DFT results

An O atom (bonded to 1 In, 1 Ga and 2 Zn; 3.89 Å from the defect) at an O vacancy with one H 3.6 Å away (charge -1; as H on metal; the missing O was bonded to 4 Zn; the metals nearest to the vacant site are Zn at 1.6 Å, In at 1.6 Å, Zn at 1.9 Å, Zn at 3.3 Å and Zn at 3.5 Å) in amorphous phase of In-Ga-Zn-O with 1:3:6 cation stoichiometry was studied in r2SCAN meta-GGA (remark: not checked against measurements; a learned potential made the glass; metals trap two of the electrons, and in HSE06 such forms are almost never as stable as charge +1; without the cell's charged background, about 0.2 eV higher per unit of positive charge; with the core hole its sign may differ), where its initial-state O 1s binding-energy shift (relative to its element's mean in the defect-free film) equals 0.11 eV and its initial-state O 1s binding-energy shift (relative to the same atom without the defect) equals -0.19 eV.
Within r2SCAN meta-GGA, an O atom (bonded to 1 In and 2 Ga; 2.86 Å from the defect) at an O vacancy holding two H (charge 0; as two H on metals; the missing O was bonded to 2 Ga and 1 Zn; nearest metals Zn at 1.7 Å, Ga at 1.9 Å, Ga at 2.1 Å, Ga at 3.1 Å and Zn at 3.3 Å) in amorphous In-Ga-Zn oxide (In:Ga:Zn = 1:2:1) (remark: such values missed their lab check; a learned potential made the glass) is found to have a quadrupole coupling C_Q of ¹⁷O of 5.49 MHz and a field-gradient asymmetry η of 0.64.
Fe substituting for Al in Al7BN8 [Cm, no. 8] (ordered alloy, Wyckoff position 4b, coordinated by 4 N at an average distance of 1.90 Å) was studied in DD-RSH-CAM (remark: this method missed its lab check on levels), where its zero phonon line (hole capture at charge -1) equals 3.75 eV, its relaxation energy (hole capture at charge -1) equals 0.77 eV, its mean phonon energy (hole capture at charge -1) equals 89 meV, its lower bound on the Huang Rhys factor (hole capture at charge -1) equals 8.6, its classical barrier to nonradiative capture (hole capture at charge -1) equals 2.90 eV and its emission peak if radiative (hole capture at charge -1) equals 2.99 eV.
An O atom (bonded to 1 In and 2 Ga; 3.73 Å from the defect) at interstitial H (charge +1; as a hydroxyl; nearest metals Ga at 2.4 Å, Ga at 2.6 Å, Ga at 2.9 Å, Ga at 2.9 Å and In at 3.1 Å) in amorphous In-Ga oxide (In:Ga = 1:5) was studied in r2SCAN meta-GGA (remark: not checked against measurements; a learned potential made the glass; includes a lasting rearrangement of the glass; without the cell's charged background, about 0.2 eV higher per unit of positive charge; with the core hole its sign may differ), where its initial-state O 1s binding-energy shift (relative to its element's mean in the defect-free film) equals -0.37 eV and its initial-state O 1s binding-energy shift (relative to the same atom without the defect) equals 0.09 eV.
the bimolecular gas-phase exchange TaBr5 + SiH2I2 → TaBr4I + SiH2BrI was studied in transition-state theory with Eckart tunneling on PW6B95-D3(BJ)//ωB97X-D3(BJ) (remark: not checked against measurements), where its log10 of the rate constant in cm³ molecule⁻¹ s⁻¹ (100 °C, high-pressure limit) equals -22.9, its log10 of the rate constant in cm³ molecule⁻¹ s⁻¹ (200 °C, high-pressure limit) equals -21.5, its log10 of the rate constant in cm³ molecule⁻¹ s⁻¹ (300 °C, high-pressure limit) equals -20.5 and its log10 of the rate constant in cm³ molecule⁻¹ s⁻¹ (400 °C, high-pressure limit) equals -19.8.
Within r²SCAN+rVV10, the band of the skeletal bend at CH bonded to two C and Pt (mixed with the skeletal bend at C bonded to three C and Pt; the lower in wavenumber of 2 such; one mode per cell) at the reacting site after the step Pt(MeCp)Me3 → Pt(MeCp)Me2* + Me* on Ru(0001), with a quarter layer of O in hcp hollows (2×2) (1.0 nm² cell) (remark: such values missed their lab check in r2SCAN+rVV10; the product may have lower forms) is found to have a harmonic wavenumber of 305 cm-1 and a harmonic wavenumber with D in place of H of 274 cm-1.
Within PBEsol on rescaled r²SCAN geometries, an isolated [110] wire in vacuum, 1.18 nm in diameter, of Os2Al3 [I4/mmm, no. 139] (35 atoms per unit cell, composition Al21Os14) (remark: not checked against measurements; partly reconstructed from the ideal cut) is found to have an excess energy over the bulk crystal (0 K) of 0.752 eV/atom and an excess energy per nominal surface area (0 K) of 2.60 J/m².
Within DFT (PBEsol), polar orthorhombic (Pca21) Hf0.5Zr0.5O2 with Pr on 6.25% of the cation sites and compensating vacancies on 1.56% of the O sites (stress-free, one quasi-random Hf15Zr15Pr2O63 cell) (remark: not checked against measurements) is found to have a mean optical permittivity of 5.28.